Calculations on CdPo (F-43m) with optB88-vdW yield a ΔE$_{f}$ of -0.25 eV per atom.